DFT results

Calculations on the orthorhombic Sc-Ni compound ScNi (111) surface (Cmcm, no. 63) (NM calculation) with DFT-r2SCAN yield an E<sub>vac</sub> − E<sub>F</sub> of 3.56 eV.
Calculations on the (100) surface of Zr2RuCd (Fm-3m) with DFT-r2SCAN yield an E<sub>vac</sub> − E<sub>F</sub> of 3.61 eV.
Calculations on the orthorhombic Zr-Rh compound ZrRh (111) surface (Cmcm, no. 63) with DFT-r2SCAN yield an E<sub>vac</sub> − E<sub>F</sub> of 4.03 eV.
With DFT-r2SCAN, we obtain for the (101) surface plane of orthorhombic ZrMoSi (zirconium molybdenum silicide) (Pnma, no. 62) an E<sub>vac</sub> − E<sub>F</sub> of 3.66 eV.
With DFT-r2SCAN, we obtain for the B2 RhGa (110) surface (Pm-3m, no. 221) an E<sub>vac</sub> − E<sub>F</sub> of 4.93 eV.
Calculations on the hexagonal La-Mg-In compound LaMgIn (11-20) surface (P6<sub>3</sub>/mmc, no. 194) with DFT-r2SCAN yield an E<sub>vac</sub> − E<sub>F</sub> of 3.58 eV.
Calculations on the (114) surface of YPd2Ga2 (I4/mmm) with DFT-r2SCAN yield an E<sub>vac</sub> − E<sub>F</sub> of 3.92 eV.
Calculations on the (10-12) surface plane of trigonal Ta<sub>3</sub>GaC<sub>2</sub> (tantalum gallium carbide) (P-3m1, no. 164) with DFT-r2SCAN yield an E<sub>vac</sub> − E<sub>F</sub> of 3.83 eV.
Calculations on the (111) surface plane of tetragonal TaVSi (tantalum vanadium silicide) (P4/nmm, no. 129) with DFT-r2SCAN yield an E<sub>vac</sub> − E<sub>F</sub> of 4.58 eV.
With DFT-r2SCAN, we obtain for the cubic Lu-Nb-Os compound LuNbOs<sub>2</sub> (110) surface (Fm-3m, no. 225) an E<sub>vac</sub> − E<sub>F</sub> of 4.18 eV.
Calculations on the (112) surface plane of tetragonal Mn<sub>6</sub>Zn<sub>2</sub>N (manganese zinc nitride) (I4/mmm, no. 139) with DFT-r2SCAN yield an E<sub>vac</sub> − E<sub>F</sub> of 4.10 eV.
Calculations on the D022 VPd<sub>3</sub> (001) surface with DFT-r2SCAN yield an E<sub>vac</sub> − E<sub>F</sub> of 4.48 eV.
Calculations on the (0001) surface of delta-Pd2Al3 (P-3m1) with DFT-r2SCAN yield an E<sub>vac</sub> − E<sub>F</sub> of 4.38 eV.
With DFT-r2SCAN, we obtain for the (101) surface of ZrCrSi (Pnma) an E<sub>vac</sub> − E<sub>F</sub> of 3.60 eV.